Simulation summary

MgHf3B4C2 (space group R-3m) / DFT-PBEsol / enthalpy of formation -0.7 eV per atom
orthorhombic RaBaCe2As4 (space group Imma, #74) / r2SCAN+rVV10 / enthalpy of formation -1.4 eV per atom
monoclinic Sr2Si5N8 (space group Cc, #9) / DFT-r2SCAN / enthalpy of formation -1.4 eV per atom
monoclinic Ra2Sr2HgSi (space group P21/m, #11) / DFT-r2SCAN / enthalpy of formation -0.3 eV per atom